crystal; space group; method; remark; result
Ca2Rh4GaAs3; P-4m2; r²SCAN; -; electronic DOS at the Fermi energy 0.43 per eV per atom
CoSe5; P2/m; r²SCAN; -; "Co 3d projected DOS at the Fermi level (states/eV per Co atom) 0.64; Se 4p projected DOS at the Fermi level (states/eV per Se atom) 0.45"
Sc2Nb4Zn3C3; C2/c; r²SCAN; -; "ħω_p 2.29 eV; rms electron group velocity at EF 2.52 ×10⁵ m/s; bulk resistivity × electron mean free path 25.5 ×10⁻¹⁶ Ω m²; lowest plasma frequency ωp 1.93 eV; largest intraband plasma frequency 2.58 eV; resistivity–mean free path product along the best axis 20.6 ×10⁻¹⁶ Ω m²"
Rb2SrOs2O7; I4/mmm; r²SCAN shifted to the HSE06 gap; -; "calculated E_onset − Eg 0.47 eV; optical absorption edge at 10 μm⁻¹ (direct transitions only) 2.70 eV; direct absorption coefficient at 589 nm 0.00 per μm; ideal solar conversion efficiency of a 0.5 micron thick PV cell without phonon-assisted absorption 11.0 %"
Bi14WO24; P1; r²SCAN shifted to the HSE06 gap; -; "n(589 nm) at 16° from the b axis 2.35; refractive index at 589 nm in a direction 7° from the a axis 2.35; principal refractive index at 589 nm (axis inclined 22° to c) 2.36"
Na2YbCdSb2; Pmc21; r²SCAN+rVV10; -; "elastic shear modulus 19.2 GPa; Young's modulus (Y) 48.8 GPa; lateral contraction ratio ν 0.27; crystallographic density Dx 5.89 g/cc; inverse volume compressibility 35.6 GPa; universal elastic anisotropy (AU) 0.39"
PaIrSn; F-43m; r²SCAN; -; enthalpy of formation -0.8 eV per atom
MoCrIr6; P-6m2; r²SCAN; -; electronic DOS at the Fermi energy 0.62 per eV per atom
MnCr2TeO8; Cmmm; r²SCAN+U; -; "Pugh ratio (K/G) 1.84; P-wave velocity VP 8.25 km/s; transverse elastic wave velocity vt 4.63 km/s; mean acoustic wave velocity 5.15 km/s; characteristic Debye temperature Θ 708 K; theoretical minimum κL 2.1 W m-1 K-1"
Cr3SnS8; R-3m; r²SCAN; -; "Cr 3d projected DOS at the Fermi level (states/eV per Cr atom) 0.70; Sn 5s projected DOS at the Fermi level (states/eV per Sn atom) 0.006; Sn 5p projected DOS at the Fermi level (states/eV per Sn atom) 0.044; S 3p projected DOS at the Fermi level (states/eV per S atom) 0.54"
BaYS2; R-3m; r²SCAN+rVV10; -; "optical reflectivity R at 450 nm 6 %; optical reflectivity R at 550 nm 3 %; optical reflectivity R at 633 nm 44 %; optical reflectivity R at 650 nm 54 %"
ZrMnSb2; P-3m1; r²SCAN; -; "ħω_p 4.31 eV; rms electron group velocity at EF 6.50 ×10⁵ m/s; bulk resistivity × electron mean free path 17.9 ×10⁻¹⁶ Ω m²; lowest plasma frequency ωp 4.11 eV; largest intraband plasma frequency 4.40 eV; resistivity–mean free path product along the best axis 16.8 ×10⁻¹⁶ Ω m²"
Li3Mn3Ti2O10; P-1; r²SCAN+U; -; "AFM ordering temperature (TN) 56 K; mean-field estimate of the ordering temperature 166 K; θCW 52 K; magnon bandwidth 34 meV; maximum spin wave speed c_max 3.8 km/s"
VFeCo; I4mm; r²SCAN; -; "ratio of absorption cross-section to particle volume for a small sphere suspended in water at wavelengths of 400 to 700 nm 8.8 μm²/μm³; ratio of absorption cross-section to particle volume for a small sphere suspended in water at wavelengths of 700 to 1350 nm 5.0 μm²/μm³"
Mg4Co7P6; Im-3m; r²SCAN; -; "ħω_p 2.07 eV; rms electron group velocity at EF 2.43 ×10⁵ m/s; bulk resistivity × electron mean free path 30.0 ×10⁻¹⁶ Ω m²"
Zr6CrSn2; P-62m; r²SCAN; -; mean Cr spin magnetic moment including the spin polarization it induces 2.28 μB
TbUSe4; C2/m; r²SCAN+rVV10; 4f levels left out; "calculated minimum direct band gap 1.06 eV; calculated Eg^SOC 0.82 eV"
Ta4W3Ir; Pmmm; r²SCAN; -; "interband ε2 at 0.5 eV 69; interband ε2 at 0.75 eV 46; interband ε2 at 1 eV 43; interband ε2 at 1.25 eV 41; interband ε2 at 1.5 eV 36; interband ε2 at 2 eV 27"
YPtP; P63/mmc; r²SCAN; -; "C11 249 GPa; C12 143 GPa; C13 87.1 GPa; C33 160 GPa; C44 50.3 GPa"
Li4GaRh3O8; R-3m; r²SCAN; -; "electron density-of-states effective mass 2.6 mₑ; effective density of states for electrons at room temperature 1e+20 cm⁻³; CB1–CB2 separation 0.19 eV; mh 2.7 mₑ; valence-band density-of-states effective mass 5.8 mₑ; effective density of states for holes at room temperature 3.5e+20 cm⁻³"
Ba3MgRh2O9; P63/mmc; r²SCAN; -; "Pugh ratio (K/G) 2.11; P-wave velocity VP 5.45 km/s; transverse elastic wave velocity vt 2.94 km/s; mean acoustic wave velocity 3.28 km/s; characteristic Debye temperature Θ 409 K; theoretical minimum κL 1.1 W m-1 K-1"
NiRh2B2; C2/c; r²SCAN; -; "ħω_p 3.74 eV; rms electron group velocity at EF 3.12 ×10⁵ m/s; bulk resistivity × electron mean free path 11.9 ×10⁻¹⁶ Ω m²; lowest plasma frequency ωp 3.15 eV; largest intraband plasma frequency 4.53 eV; resistivity–mean free path product along the best axis 8.76 ×10⁻¹⁶ Ω m²"
Au7GaSn2Sb2; I4/mmm; r²SCAN; -; "spectral width of the indefinite-permittivity range 0.00 eV; avg. Im ε_inter for λ from 800 to 2500 nm 42"
Hf3Rh2Au3; P-62m; r²SCAN; -; "elastic shear modulus 65.4 GPa; Young's modulus (Y) 173 GPa; lateral contraction ratio ν 0.33; crystallographic density Dx 15.3 g/cc; inverse volume compressibility 165 GPa; universal elastic anisotropy (AU) 0.05"